We ran DFT (r2SCAN) on S segregated at the Σ3 (112)[1-10] symmetric tilt grain boundary in fcc Ir (replacing iridium 0.4 Å from the grain-boundary plane, one solute atom for every 0.72 nm²) (remark: this method missed its lab check) and found that its solute segregation energy, referenced to a substitutional site in bulk Ir (negative values favour segregation) is -1.11 eV.